{"compound": "Ge(GeH3)(OH)2-GeH3 + F⁻ reaction in water (Ge-Ge cleavage, Ge cluster model)", "system": "no explicit water beyond the model, etchant concentration 1 mol·L⁻¹, associative mechanism", "method": "LC-ωPBE-D3(BJ)/SMD//B3LYP-D4", "remark": "this method missed its lab check; with so few waters the separated reactants lie too high, so the etchant seems too reactive", "ΔG of the product complex vs. separated reactants (25 °C) [kJ/mol]": -3.7}
{"compound": "aqueous reaction of HCl with B(OH)2-OSi(OH)3 (a model cluster for borosilicate glass) that breaks the B–O bond", "system": "3 more waters included explicitly, 1 mol dm⁻³ etchant with its components already associated, proceeds associatively", "method": "PBE0-D3(BJ)/SMD//B3LYP-D4", "remark": "this method missed its lab check", "ΔG of the product complex vs. separated reactants (25 °C) [kJ/mol]": 56.1}
{"compound": "aqueous Ta-O scission with H3PO4 as the etching species (TaO(OH)2-OTaO(OH)2 cluster for Ta2O5)", "system": "1 M etchant, 2 more waters treated explicitly, bond from the metal to the incoming group forms first", "method": "PBE0-D3(BJ)/SMD//B3LYP-D4", "remark": "this method missed its lab check; includes the metal's uptake of water; the metal may hold too few waters; forms with a further bridge, which can be much lower, were left out", "ΔG of the product complex vs. separated reactants (25 °C) [kJ/mol]": -52.5}
{"compound": "the aqueous cleavage of the Zn-O bond of Zn(OH)(H2O)2-OSn(OH)3 (a cluster model of an oxide of In, Ga, Zn or Sn, such as IGZO or ITO) by HF with H3O⁺", "system": "3 further explicit waters, etchant at 1 mol/L, its parts already together, a path on which the metal first binds the new group", "method": "PBE0-D3(BJ)/SMD//B3LYP-D4", "remark": "this method missed its lab check; includes the metal's uptake of water; the metal may hold too few waters; forms with a further bridge, which can be much lower, were left out", "ΔG of the product complex vs. separated reactants (25 °C) [kJ/mol]": -122.9}
{"compound": "aqueous Si-N scission with H3PO4 as the etching species (SiF3-N(CH3)2 cluster for SiCN)", "system": "with 3 extra explicit water molecules and 1 M etchant, via an associative route", "method": "ωB97M-V/C-PCM//B3LYP-D4", "remark": "this method missed its lab check", "ΔG of the product complex vs. separated reactants (25 °C) [kJ/mol]": -102.0}
{"compound": "HF2⁻-mediated Si–O bond scission in the SiO2 model cluster Si(OSiH3)(OH)2-OSiH3 in water", "system": "with 4 extra explicit water molecules and 1 M etchant, via an associative route", "method": "PBE0-D3(BJ)/SMD//B3LYP-D4", "remark": "this method missed its lab check", "ΔG of the product complex vs. separated reactants (25 °C) [kJ/mol]": 12.9}
{"compound": "Si–Si bond cleavage in the silicon cluster model SiH2(OH)-SiH3 by HF2⁻ in the presence of NH4⁺ in aqueous solution", "system": "3 more waters included explicitly, 1 mol dm⁻³ etchant with its components already associated, proceeds associatively", "method": "DLPNO-CCSD(T)/CBS//B3LYP-D4 plus ωB97M-V/SMD solvation", "remark": "this method missed its lab check", "ΔG of the product complex vs. separated reactants (25 °C) [kJ/mol]": -108.5}
{"compound": "the aqueous cleavage of the Si-Ge bond of Si(OH)F2-GeH3 (a cluster model of SiGe) by OH⁻", "system": "3 further explicit waters, etchant at 1 mol/L, associative path", "method": "ωB97M-V/C-PCM//B3LYP-D4", "remark": "this method missed its lab check", "ΔG of the product complex vs. separated reactants (25 °C) [kJ/mol]": -152.1}